Calculated properties

W6RuPt (P4/mmm) | DFT (PBEsol) | density of electronic states g(E) within roughly 0.2 eV on either side of the Fermi level 0.914 states/eV per atom
molybdenum tetraboride (MoB$_{4}$) (Immm, orthorhombic), (001)-plane biaxial strain: +2% | DFT-LDA | density of electronic states g(E) within roughly 0.2 eV on either side of the Fermi level 0.097 states/eV per atom
Mo$_{2}$PtNi (Pmmm, orthorhombic) | DFT (PBEsol) | density of electronic states g(E) within roughly 0.2 eV on either side of the Fermi level 0.828 states/eV per atom | average band velocity magnitude at E$_{F}$ 3.506 10⁵ m/s
FeCoB2 (Amm2), +2% uniaxial strain along [100] | DFT (PBE) | density of electronic states g(E) within roughly 0.2 eV on either side of the Fermi level 0.650 states/eV per atom | average band velocity magnitude at E$_{F}$ 1.929 10⁵ m/s | spin polarization near E$_{F}$ -23.98 % | largest single-site spin moment (m$_{max}$) 0.886 μ_B | energy difference ΔE with respect to the unstrained lattice 2.402 meV per atom | uniaxial stress (tension positive) 4.618 GPa
Sn$_{2}$CGe (P3m1, trigonal) | rev-vdW-DF2 | density of electronic states g(E) within roughly 0.2 eV on either side of the Fermi level 0.125 states/eV per atom
monoclinic tungsten diphosphide, uniaxial ε_[010] = +3%, ε$_{⊥}$ = 0 | DFT (PBE) | density of electronic states g(E) within roughly 0.2 eV on either side of the Fermi level 0.321 states/eV per atom
WMoN (P2/m, monoclinic) | WC | density of electronic states g(E) within roughly 0.2 eV on either side of the Fermi level 0.549 states/eV per atom
CaCu5-type lanthanum pentanickel (P6/mmm, hexagonal), under 8 GPa pressure | WC | density of electronic states g(E) within roughly 0.2 eV on either side of the Fermi level 1.177 states/eV per atom